* magnesium sulphate (MgSO₄) (space group Pnma, No. 62), N on the O site (site 2 of 3), 3.12% N: LDA net spin moment of the cell 1 μB, largest spin moment on one atom 0.625 μB